Task: estimate the r2SCAN meta-GGA result for the Sc–vacancy complex (Sc_Hf–V_O) in monoclinic HfO2 [P21/c, #14] (3-fold Hf-coordinated O site, mean distance 2.08 Å, total magnetic moment 1 μB for q = 0 and 0 μB for q = -1, metastable configuration for q = -1) (remark: such energies were too low in their lab check).
Answer: vertical optical transition energy for electron ionization at q = -1 1.68 eV

Q: What does r2SCAN meta-GGA give for the Ge–P complex (Ge_Si–P_Si) in β-Si3N4 [P63/m, #176] (M_tot = 1 μ_B at q = -2, M_tot = 0 μ_B at q = -3) (remark: it has rearranged away from the named sites; one charge is never the lowest (negative U); the pair isn't bound at some charges; such energies were too low in their lab check)?
A: The vertical optical transition energy for electron ionization at q = -3 is 2.24 eV and the Eem for hole capture at q = -3 (vertical, if radiative) is 2.75 eV.

Q: What does HISS give for interstitial O (O_i) in beta-Ga2O3 (total magnetic moment 1 μB for q = -1 and 0 μB for q = -2, metastable configuration at q = -2) (remark: one charge is never the lowest (negative U); such values missed their lab check)?
A: The vertical optical transition energy for electron ionization at q = -2 is 3.96 eV.

Task: estimate the DD-r²SCAN result for O on N's site in wurtzite AlN [P63mc] (net spin 0 μB at charge +1 and 1 μB at charge 0) (remark: one charge is never the lowest (negative U); such values missed their lab check).
Answer: vertical optical transition energy for electron ionization at q = 0 2.53 eV and Eem for hole capture at q = 0 (vertical, if radiative) 4.12 eV

Task: estimate the HISS result for Al incorporated on the Ti sublattice (Al_Ti) in rutile TiO2 (M_tot = 1 μ_B at q = 0, M_tot = 0 μ_B at q = -1) (remark: depends on the cell's size; the host also self-traps holes; such values missed their lab check).
Answer: vertical excitation energy from the VBM to the defect level, initial charge state 0 2.52 eV